GGA-PBEsol predicts that rhombohedral Co4PtNi2 (space group R3m) has a lowest optical phonon at the zone centre (negative if imaginary) of 58.59 cm⁻¹. HISS predicts that tetragonal PdFeOTe (space group P4/nmm) has a computed band gap of 0.00 eV. r²SCAN+rVV10 gives a neutral Ni vacancy defect (site 1 of 5) in tetragonal TaNi14Ga (space group P4/mmm) (32-site supercell) a density of states within about 0.4 eV of the Fermi level of 0.891 states/eV per atom, a spin polarisation near the Fermi level of -63.95 %, a net spin moment of the cell of 12.49 μB and a largest spin moment on one atom of 0.986 μB. HSE06+D3(BJ) gives a sheet of TiHfTaSe6 (space group Cm) (1 layer) (remark: doubtful: it includes the strain energy of another functional's geometry) a formation energy of -1.03 eV/atom. LDA predicts that monoclinic TaPt2Se4STe (space group Cm) has a computed band gap of 0.00 eV. PBEsol+D3 gives an isolated sheet of monoclinic Cd2SnBr6 (space group C2/m) (2L) an electron affinity of 4.18 eV. HSE06+BSE gives cubic pyrochlore scandium digermanate a binding energy of the lowest direct exciton of 0.696 eV, an energy of the lowest bright exciton of 5.132 eV, a reflectance at 589 nm of 13.05 % and a refractive index at 589 nm of 2.131. As measured, Sc2Ge2O7 (C2/m) has a refractive index of 1.847. GGA-PBEsol gives a (10-11) slab of trigonal CaMg2P2O8 (space group P-3) (film 7.7 angstroms in thickness) a computed smallest direct gap of 4.489 eV.